Computed values

Calculations on In on Ge's site in Ge4SeS3 (P-1) (an ordered alloy, on the 2i site with 3 S neighbours at a mean 2.44 Å) with HSE (remark: not checked against measurements) yield a highest stable charge q of 1 e and a lowest stable charge state q of -1 e.